formula; case; method; remark; a_iso(⁶⁷Zn) [MHz]; Zn-67 anisotropic HFCC A_dip (A∥ = A_iso + 2A_dip) [MHz]
B4 ZnO; Pd-on-Zn substitution (PdZn), charge +1, spin 3/2, about C3v symmetry, nucleus: Zn with 4 O at 1.96 to 2.01 Å, 3.29 Å from the atom with the most spin, mean of 3 alike; r2SCAN on HSE06 geometries; the isotropic part lacks core polarization; -1.79; -0.32